Calculated properties

Within rev-vdW-DF2//r2SCAN+rVV10, the reaction Ru(tmm)(CO)3 → Ru(tmm)(CO)2* + CO* (Ru(tmm)(CO)3 = tricarbonyl(trimethylenemethane)ruthenium) at a full inhibitor layer of (dimethylamino)trimethylsilane (bound by SiMe3(NMe2) → SiC5H14N* + ½ H2; 1.8 per nm²) on clean (111) facet of Pt (A = 1.67 nm² per cell) (remark: not checked against measurements; the inhibitors move aside, over an unknown barrier) is found to have an energy of the adsorbed products relative to the separated reactants of -1.50 eV. The reaction [C5H7O2]* + Mo(C6H6)2 → [C5H7O2]Mo(C6H6)* + C6H6 at a full inhibitor layer of acetylacetone (enol) (bound by Hacac + NH2* → C5H7O2* + NH3; 3.4 per nm²) on amorphous Si3N4 with 4.3 NH2 and 4.3 NH per nm² (1.16 nm² cell) was studied in rev-vdW-DF2//r2SCAN+rVV10 (remark: not checked against measurements; a structure isn't fully relaxed; its edge-sharing tetrahedra may be unusually reactive; one patch of a glass that a learned potential made; the slab has a lower form), where its energy of the adsorbed products relative to the separated reactants equals 0.68 eV and its reaction energy from the separated reactants to the separated products equals 1.11 eV. the surface reaction CH3NC* + O* ⟶ CH2NC* + OH* on the Cu(111) slab was studied in r2SCAN+rVV10//rev-vdW-DF2 (remark: not checked against measurements), where its reaction energy for separately adsorbed reactants and products equals 0.25 eV. Within optB88-vdW//r2SCAN+rVV10, the reaction [C4H9S]* + HfCp2Cl2 → Cl* + [C4H9S]Hf(C5H5)2Cl (HfCp2Cl2 = dichlorobis(cyclopentadienyl)hafnium) at a full inhibitor layer of butanethiol (bound by BuSH + OH* → C4H9S* + H2O; 3.3 per nm²), less one molecule per cell, on amorphous HfO2 with 6.7 OH per nm² (1.19 nm² cell) (remark: not checked against measurements; in the adsorbed product the ligand only bridges to the surface; one patch of a glass that a learned potential made) is found to have an energy of the adsorbed products relative to the separated reactants of -0.48 eV. Within r2SCAN+rVV10, the reaction BH2* → BH* + H* (decomposition of an adsorbed fragment; the group's H moves to a surface Si atom that is three or more bonds from its site, and its B atom bonds to a surface Si atom that is two bonds from its site) at the two atoms of one dimer (Si-BH2 and Si-H) on otherwise adsorbate-free Si(001)-(2×1) (A = 2.36 nm² per surface cell) (remark: not checked against measurements; a bare dimer is flat rather than buckled in some state; the surface rearranged as it relaxed) is found to have a reaction energy of -0.60 eV and a reaction energy into the product at the optimal site identified of -0.77 eV. Within r2SCAN+rVV10//rev-vdW-DF2, the reaction Ni(CH2CHCH)* → Ni* + CH2CHCH* on Al/Ni-terminated NiAl(110) (remark: this method puts whole depositions too far uphill) is found to have a reaction energy for separately adsorbed reactants and products of 0.56 eV. The reaction [C2H5O]* + HfCl4 → Cl* + [C2H5O]HfCl3 at a full inhibitor layer of ethanol (bound by EtOH + OH* → C2H5O* + H2O; 4.1 per nm²), less one molecule per cell, on amorphous TiO2 with 4.1 OH per nm² (1.46 nm² cell) was studied in optB88-vdW//r2SCAN+rVV10 (remark: not checked against measurements; in the adsorbed product the ligand only bridges to the surface; one patch of a glass that a learned potential made), where its energy of the adsorbed products relative to the separated reactants equals -1.81 eV. The ligand transfer F* + SiCl2(CH3)2 → Cl* + SiFCl(CH3)2, which hands Cl to a top Ga atom (originally bonded to 5 F) on fivefold-coordinated site on GaF3(01-12) (surface area of 2.01 nm² per cell) was studied in rev-vdW-DF2//r2SCAN+rVV10 (remark: not checked against measurements; the ligand ends on another atom), where its reaction energy from the separated reactants to the separated products equals -0.66 eV and its ΔE_des of the gaseous product equals 0.63 eV. Within optB88-vdW//r2SCAN+rVV10, the reaction OH* + H2 → H* + H2O on Cu native-oxide surrogate, Cu2O(100) with 5.6 bridging OH per square nanometer (A = 1.43 nm² per cell) (remark: not checked against measurements) is found to have a reaction energy from the separated reactants to the separated products of 0.18 eV. The reaction O-H* + CoCp2 → O-Co(C5H5)* + CpH (CoCp2 = bis(cyclopentadienyl)cobalt) at a full inhibitor layer of acetic acid (bound by AcOH + OH* → C2H3O2* + H2O; 0.7 per nm²) on methylated a-SiO2 (SiOCH model) with 2.8 Si-CH3 and 1.4 OH per nm² (A = 1.45 nm² per cell) was studied in HSE06-D3(BJ)//r2SCAN+rVV10 (remark: not checked against measurements; its electronic state is in doubt; one patch of a glass that a learned potential made; the slab may have a lower form), where its reaction energy from the separated reactants to the separated products equals 1.30 eV. Within optB88-vdW//rev-vdW-DF2, the dissociation of adsorbed CH2C to adsorbed CH2 and C on the Al termination of γ-TiAl(110) (remark: not checked against measurements) is found to have a reaction energy for separately adsorbed reactants and products of -0.29 eV. Within RPBE//rev-vdW-DF2, the reaction Ti(N(CH3)2)2(Cp)* → Ti(N(CH3)2)(Cp)* + N(CH3)2* on Si-terminated TiSi(210) (axes b < c < a) (remark: this method puts whole depositions too far uphill) is found to have a reaction energy for separately adsorbed reactants and products of -0.37 eV. Within r2SCAN+rVV10//rev-vdW-DF2, the reaction TiF3* → TiF2* + F* on Si-terminated C54-TiSi2(111) precovered with 8.8 Si per nm² (1.36 nm² cell) (remark: this method puts whole depositions too far uphill) is found to have a reaction energy for separately adsorbed reactants and products of -0.20 eV. Within r2SCAN+rVV10//rev-vdW-DF2, the reaction SiClF* → SiCl* + F* on Si-terminated tetragonal WSi2(112) (remark: not checked against measurements) is found to have a reaction energy for separately adsorbed reactants and products of -0.25 eV. Within optB88-vdW//rev-vdW-DF2, the decomposition of surface-bound CH3C(O)CHC(CH2)O to surface-bound CH2C(O)CHC(CH2)O and hydrogen adatom on Mo(111) (remark: not checked against measurements) is found to have a reaction energy for separately adsorbed reactants and products of -0.30 eV. the decomposition of surface-bound CH2NH2 to surface-bound CHNH2 and hydrogen adatom on Ru(0001) was studied in optB88-vdW//rev-vdW-DF2 (remark: not checked against measurements), where its reaction energy for separately adsorbed reactants and products equals -0.20 eV. Within r2SCAN+rVV10, the reaction O-H* + MoOCl4 → O-MoCl4(OH)* on amorphous WO3 with 4.1 OH per nm² (a model of tungsten's native oxide) (1.46 nm² cell) (remark: not checked against measurements; one patch of a glass that a learned potential made; other bonds change too) is found to have an energy of the adsorbed products relative to the separated reactants of -0.30 eV. Within optB88-vdW//rev-vdW-DF2, the formation of Mo(HI)(NH)I2* from Mo(NH2)I3* on the Mo/N-terminated (001) surface of β-Mo2N (remark: this method puts whole depositions too far uphill; the program warned about an electronic state; close to its periodic image, so may depend on the cell's size; a bond is so stretched that an adsorbate may be little more than its pieces) is found to have a reaction energy for separately adsorbed reactants and products of 2.13 eV. CHCHCC(ads) → C2H2(ads) + C2(ads) on mixed-terminated (Al/Rh) RhAl(110) was studied in RPBE//rev-vdW-DF2 (remark: not checked against measurements), where its reaction energy for separately adsorbed reactants and products equals 0.08 eV. NH* → H* + N* on Al-terminated Al3Ti(110) was studied in rev-vdW-DF2 (remark: not checked against measurements), where its reaction energy for separately adsorbed reactants and products equals 0.41 eV. Within r2SCAN+rVV10//rev-vdW-DF2, the surface reaction CH3NH_ads → CH2NH_ads + H_ads on Ti5Si3(0001), Si/Ti termination (remark: not checked against measurements; run without spin, with rev-vdW-DF2's change with spin added; the program warned about an electronic state) is found to have a reaction energy for separately adsorbed reactants and products of -1.01 eV. Within ωB97M-V//r2SCAN+rVV10, the reaction O-H* + MoOCl4 → O-MoOCl3* + HCl on amorphous Ta2O5 with 4.7 OH/nm² (A = 1.27 nm² per cell) (remark: not checked against measurements; one patch of a glass that a learned potential made; other bonds change too; the slab has a lower form) is found to have an energy of the adsorbed products relative to the separated reactants of -1.91 eV, a reaction energy from the separated reactants to the separated products of -1.50 eV and an energy required to desorb the gaseous product of 0.42 eV. Within rev-vdW-DF2, the H-elimination step BH2N(C(CH3)(NCH3))(CH3)(ad) → BHN(C(CH3)(NCH3))(CH3)(ad) + H(ad) on Ni(111) (remark: not checked against measurements) is found to have a reaction energy for separately adsorbed reactants and products of -0.15 eV. Within r2SCAN+rVV10//rev-vdW-DF2, the reaction CoCp(CO)* → Co(Cp)* + CO* on Al/Co-terminated CoAl(110) (remark: this method puts whole depositions too far uphill; the energy of spin polarization is rev-vdW-DF2's; the slab's lower magnetic state isn't used) is found to have a reaction energy for separately adsorbed reactants and products of -0.21 eV. the reaction CH2NH2* → CH2* + NH2* on N/Ti-terminated TiN(100) was studied in optB88-vdW//rev-vdW-DF2 (remark: not checked against measurements), where its reaction energy for separately adsorbed reactants and products equals 0.73 eV. Within rev-vdW-DF2 on r2SCAN+rVV10 geometries, the reaction Si-C + H2O → Si-OH + H-C of one molecule with one Si-C bond in carbon-bridged OSG (SiCOH) with bridging CH2:O = 1:3 (model Si32C16O48H32) (for one 1.87 Å Si–C bond selected for low product energy, attacked Si coordinated by 2 O and 2 C, leaving C by 2 H and 2 Si, at 107°, 111° and 116° to the breaking bond) (remark: the same calculation in r2SCAN+rVV10 missed its lab check on reaction energies; the glass is a bond-switching model) is found to have an overall reaction energy from the free gas molecule and guest-free glass to the product (negative if downhill) of -1.05 eV. Within r2SCAN+rVV10, the reaction HfCp(NMe2)3 → Hf(C5H5)(NMe2)2* + NMe2* (HfCp(NMe2)3 = (cyclopentadienyl)tris(dimethylamido)hafnium) at a full inhibitor layer of isopropanol (bound by iPrOH → C3H7O* + ½ H2; 4.0 per nm²), less one molecule per cell, on clean (110) facet of W (A = 1.48 nm² per cell) (remark: not checked against measurements; a product has no bond to the surface, and might desorb; the inhibitors move aside, over an unknown barrier) is found to have an energy of the adsorbed products relative to the separated reactants of 0.73 eV. The reaction NH3(g) → NH2* + H* (dissociative adsorption; NH2 goes to the Ga atom and H to the N atom) at two bonded surface atoms (bare Ga and bare N) on bare Al0.5Ga0.5N(10-10) (A = 1.27 nm² per surface cell) was studied in RPBE//r2SCAN+rVV10 (remark: not checked against measurements; one random arrangement of the alloy), where its reaction energy relative to the separated reactants equals -1.49 eV. Within rev-vdW-DF2, the reaction Ir(acac)3* → Ir(CH3C(O)CC(CH3)O)(acac)2* + H* on Ir(111) precovered with 23.6 B per nm² (1.61 nm² cell, acac: acetylacetonate) (remark: this method puts whole depositions too far uphill; the surface itself rearranges; the layer rearranges into a higher form than its reference, and a lower one may exist; the search may have missed a lower arrangement of the layer) is found to have a reaction energy for separately adsorbed reactants and products of -3.20 eV. Within optB88-vdW//rev-vdW-DF2, the reaction Al(CH3CH(CH2)CH3)2(EtCp)* → Al(CH3CH(CH2)CH3)(EtCp)* + CH3CH(CH2)CH3* on Al-terminated RuAl(100) (remark: this method puts whole depositions too far uphill) is found to have a reaction energy for separately adsorbed reactants and products of 0.02 eV. the Ni(CH2CHCH2)(CH2CCH2)* → Ni(CH2CHCH2)* + CH2CCH2* step on the Ni-terminated (100) facet of δ-Ni2Si, indexed with b < a < c was studied in rev-vdW-DF2 (remark: this method puts whole depositions too far uphill), where its reaction energy for separately adsorbed reactants and products equals 0.01 eV. The reaction Ge-H* + SiMe3(NMe2) → Ge-NMe2* + SiHMe3 (SiMe3(NMe2) = (dimethylamino)trimethylsilane) on Ge(100)-(2×1) with two H per dimer, one on each dimer atom (A = 1.28 nm² per cell) was studied in r2SCAN+rVV10 (remark: not checked against measurements), where its energy of the adsorbed products relative to the separated reactants equals 0.16 eV, its reaction energy from the separated reactants to the separated products equals 0.35 eV and its energy required to desorb the gaseous product equals 0.20 eV.